DFT results

Task: estimate the DFT-r2SCAN result for a (01-12)-oriented Sr2NiPd3 surface (space group R-3m, no. 166) (NSP calculation).
Answer: WF 2.99 eV

Task: estimate the DFT-r2SCAN result for ErRuO4 (space group P21/c) (remark: 4f levels left out).
Answer: theoretical Eg 0.80 eV

Q: What does DFT-r2SCAN give for YNbO3 (space group Pma2, no. 28)?
A: The theoretical minimum direct energy gap is 1.65 eV.

Task: estimate the DFT-r2SCAN result for GeSi2O6 (space group C2).
Answer: mass per unit volume 3.21 g cm⁻³, signed distance to the hull of all other phases (positive above) 29 meV per atom and E_coh per atom 5.95 eV/atom

Q: What does DFT-r2SCAN give for Co2O(PO4) (space group P4122)?
A: The largest altermagnetic splitting between spin-up and spin-down bands is 0.38 eV, the average altermagnetic spin splitting is 0.070 eV and the energy of the lowest non-altermagnetic order relative to the lowest altermagnetic order is 39.1 meV per magnetic atom.

Task: estimate the B3LYP result for PtWO4 (space group P21/m, no. 11) (NSP calculation).
Answer: mean atomic volume 26.2 Å³/atom

Q: What does DFT-HSE06 give for half-Heusler YPdSb?
A: The theoretical minimum direct energy gap is 1.33 eV.

Q: What does DFT-r2SCAN give for Nd2TiVO6 (space group C2/m)?
A: The mass per unit volume is 6.71 g cm⁻³ and the signed distance to the hull of all other phases (positive above) is 22 meV per atom.